First-principles data

* bare Mo(110) versus amorphous Si3N4 with surface densities of 4.3 nm⁻² NH2 and 4.3 nm⁻² NH, initial uptake of tetrakis(dimethylamido)molybdenum after the inhibitor bis(dimethylamino)dimethylsilane (100 Pa; a layer with a one-molecule gap in each cell wherever it stays), precursor at 10 Pa: transition-state theory on rev-vdW-DF2//r2SCAN+rVV10 (no better than guessing on published processes) (remark: this method missed its lab check on sticking probabilities; first steps on ideal surfaces, not a film's selectivity; one patch of a glass that a learned potential made; the limits are for a further step that takes 1 s or no time; the reference surface relaxed to a lower form; the slab has a lower form; this approach missed its lab check on selectivity; uptake on Mo(110) is rough) lower bound on the uptake rate on Mo(110) relative to that on Si3N4 at 150 °C, as log10 5.5, lower bound on the uptake rate on Mo(110) relative to that on Si3N4 at 250 °C, as log10 1.7, lower bound on the uptake rate on Mo(110) relative to that on Si3N4 at 350 °C, as log10 -0.9, upper limit of log10 of the uptake rate on Mo(110) over that on Si3N4 at 150 °C 7.3, upper limit of log10 of the uptake rate on Mo(110) over that on Si3N4 at 250 °C 7.2, upper limit of log10 of the uptake rate on Mo(110) over that on Si3N4 at 350 °C 6.6